DFT results

PBE predicts that Ag5Cl3IBr [Imm2] has a conduction-band effective mass of 0.22 m₀.
r2SCAN+D3(BJ) predicts that a (10-10) slab of 4H-Ge [No. 194] (10.4 Å film, hydrogen-capped) has a VBM depth below vacuum of 4.47 eV.